{"compound": "orthorhombic Al2BaSi2(001)", "space_group": "Pnma", "method": "r2SCAN", "work function φ [eV]": 2.9}
{"compound": "orthorhombic CuKO2Tl2", "space_group": "Pnnm", "method": "r²SCAN+rVV10", "enthalpy of formation [eV atom⁻¹]": -0.8}
{"compound": "orthorhombic O22Ti13(112)", "space_group": "Cmce", "method": "r2SCAN", "surface energy per unit area [J m⁻²]": 1.0}
{"compound": "trigonal Al2Fe3Ge(10-12)", "space_group": "P-3m1", "system": "nonmagnetic calculation", "method": "r²SCAN+rVV10", "surface energy per unit area [J m⁻²]": 2.6}
{"compound": "fluorite-type AuGa2", "method": "RPA on RPBE's orbitals, for r²SCAN's lowest face", "surface energy in the random phase approximation [J m⁻²]": 1.00}
{"compound": "rankinite (Ca3O7Si2)", "system": "vanadium incorporated on the Si sublattice", "method": "r²SCAN, against HSE06's band edges", "position of the defect's donor level below E_CBM [eV]": 2.57, "defect acceptor level above the valence band edge [eV]": 4.92, "depth of the defect's deepest level from the nearer band edge [eV]": 2.57, "defect emission peak energy [eV]": 2.23, "classical carrier capture barrier ΔE_b [eV]": 0.91}
{"compound": "tetragonal Cd2KSb2", "space_group": "P4/nmm", "method": "r²SCAN+rVV10", "mass density [g/cc]": 5.66, "E_compound − E_competing phases [meV atom⁻¹]": 15, "energy of cohesion [eV atom⁻¹]": 2.15, "N(E_F) [per eV per atom]": 0.15}
{"compound": "LaGdO2", "space_group": "I41/amd", "method": "r2SCAN", "largest atomic magnetic moment [μ_B]": 6.94, "saturation magnetic polarisation J_s [T]": 0.00, "unsigned degree of spin polarisation at E_F [%]": 0.00, "energy change from FM to the most stable non-FM ordering [meV per magnetic atom]": -30}
{"compound": "CsYHgSe3", "space_group": "Cmcm", "system": "(130) surface", "method": "r²SCAN+rVV10", "surface energy per unit area [J m⁻²]": 0.4}
{"compound": "Cu16Zn8CoSn7Se24S8", "space_group": "P1", "method": "r2SCAN", "mass density [g/cc]": 5.41, "E_compound − E_competing phases [meV atom⁻¹]": 27, "energy of cohesion [eV atom⁻¹]": 3.39, "N(E_F) [per eV per atom]": 0.20}
{"compound": "monoclinic Cu2Ga2Se3Te", "space_group": "C2", "method": "HSE06", "cell volume per atom [Å^3/atom]": 23}
{"compound": "orthorhombic Eu2Te5(010)", "space_group": "Cmcm", "method": "r²SCAN+rVV10", "work function φ [eV]": 5.4}
{"compound": "cubic LiRh2Sb", "space_group": "Fm-3m", "method": "r2SCAN", "modulus of rigidity [GPa]": 59, "modulus of elasticity in tension [GPa]": 158}
{"compound": "Mn2GaC MAX phase", "space_group": "P63/mmc", "system": "(0001) surface", "method": "r2SCAN", "molecular N2 adsorption energy (DFT, r2SCAN) [eV]": -0.67}
{"compound": "monoclinic MoPd7", "space_group": "C2/m", "method": "r2SCAN", "compression modulus [GPa]": 204}
{"compound": "tetragonal CuInS4Sn", "space_group": "I-4", "method": "r2SCAN", "magnetization M [μB per atom]": 0.0}
{"compound": "hcp Hf", "space_group": "P6_3/mmc", "method": "PBEsol", "enthalpy of formation [eV atom⁻¹]": 0.0}
{"compound": "thortveitite-type Ge2In2O7", "system": "neutral Vac_O", "method": "r2SCAN", "change in total supercell magnetisation on introducing a vacancy [μ_B]": 0.00}
{"compound": "brookite O2Ti", "space_group": "Pbca", "measured": "band gap 3.0 eV (brookite)", "method": "HSE06", "theoretical direct gap E_g^dir [eV]": 3.87}
{"compound": "orthorhombic ordered InAs0.25P0.75", "space_group": "Amm2", "method": "the study of doping limits (r²SCAN, against HSE06's band edges)", "n-type pinning energy below the CBM [eV]": -0.98, "p-type doping limit relative to the valence band maximum [eV]": -0.47, "doping limit (lesser of n-type and p-type) [eV]": -0.98}
{"compound": "cubic GeZr", "space_group": "Fm-3m", "method": "r2SCAN", "enthalpy of formation [eV atom⁻¹]": -0.9}
{"compound": "monoclinic As2Te4Zr5", "space_group": "C2/m", "method": "r²SCAN+rVV10", "compression modulus [GPa]": 78}
{"compound": "laurionite-type HIOSr", "method": "r2SCAN", "magnetization M [μB per atom]": 0.0}
{"compound": "monoclinic AuLi12Pa3Se16", "space_group": "C2", "method": "r²SCANh", "cell volume per atom [Å^3/atom]": 22}
{"compound": "tetragonal As2In3LiS2(113)", "space_group": "P-4m2", "method": "r2SCAN", "surface energy per unit area [J m⁻²]": 0.6}
{"compound": "cubic Co7Pd24Re(111)", "space_group": "Pm-3m", "method": "r2SCAN", "surface energy per unit area [J m⁻²]": 1.6}
{"compound": "CoRu11O48", "space_group": "P1", "method": "HSE06", "theoretical E_gap [eV]": 2.9}
{"compound": "tetragonal O4SmV", "space_group": "I4_1/a", "method": "HSE06", "remark": "4f levels left out", "theoretical E_gap [eV]": 4.6}
{"compound": "Ti3TaN", "space_group": "Pm-3m", "method": "r2SCAN", "mass density [g/cc]": 7.79, "E_compound − E_competing phases [meV atom⁻¹]": 77, "energy of cohesion [eV atom⁻¹]": 6.16, "N(E_F) [per eV per atom]": 0.52}
{"compound": "monoclinic AuO8TmW2", "space_group": "P2/c", "method": "an optimally tuned hybrid (PBE-based)", "remark": "4f levels left out", "min. direct gap minus E_g (optimally tuned hybrid DFT) [eV]": 0.26, "optimally tuned α_SR [%]": 35.0, "Wannier function spread (tuning orbital) [Å²]": 1.26}
{"compound": "rhombohedral MnNi8Y3", "space_group": "R3m", "method": "r2SCAN", "mass density [g/cc]": 7.56, "E_compound − E_competing phases [meV atom⁻¹]": 3, "energy of cohesion [eV atom⁻¹]": 4.75, "N(E_F) [per eV per atom]": 0.70}
{"compound": "triclinic Bi12MoO28Ta3", "space_group": "P1", "method": "r2SCAN", "cell volume per atom [Å^3/atom]": 15}